Compound & System & Functional & Remark & Result \\
\hline
gaseous LaH(NEtMe) & name: (ethylmethylamido)hydridolanthanum & ωB97M-V//ωB97X-D3(BJ) & not checked against measurements & adiabatic ionization energy (the cation is rearranged) 4.89 eV \\
gaseous SbCl2(SMe2) & name: dichloro(dimethyl sulfide)antimony & ωB97M-V//ωB97X-D3(BJ) & not checked against measurements & adiabatic ionization energy 6.34 eV \\
gaseous La(OH)(OiPr)2 & name: hydroxodiisopropoxolanthanum & PBE0-D3(BJ)//ωB97X-D3(BJ) & not checked against measurements & adiabatic ionization energy 8.00 eV; vertical electron affinity 0.41 eV; adiabatic electron affinity 0.47 eV; anion vertical detachment energy 0.62 eV \\
gaseous Cr(C2H4)(CO)4 & name: tetracarbonyl(ethylene)chromium & r2SCAN-D4//ωB97X-D3(BJ) & not checked against measurements; the double hybrid and the other functionals disagree; a ground state's spin is unsure; this method's vertical and adiabatic electronic energies are in an impossible order, so at least one is poor & adiabatic ionization energy 8.07 eV \\
gaseous LaCl2(NMe3) & name: dichloro(trimethylamine)lanthanum & ωB97M-V//ωB97X-D3(BJ) & not checked against measurements & adiabatic ionization energy 4.88 eV \\
gaseous TiPh(OMe)2 & name: dimethoxo(phenyl)titanium & ωB97M-V//ωB97X-D3(BJ) & not checked against measurements & adiabatic ionization energy (the cation is rearranged) 6.46 eV \\
gaseous CrCp(CO)2 & name: dicarbonyl(cyclopentadienyl)chromium & ωB97M-V//ωB97X-D3(BJ) & not checked against measurements & adiabatic ionization energy 6.28 eV \\
gaseous La(OH)(OiPr) & name: hydroxo(isopropoxo)lanthanum & ωB97M-V//ωB97X-D3(BJ) & not checked against measurements & adiabatic ionization energy 4.71 eV \\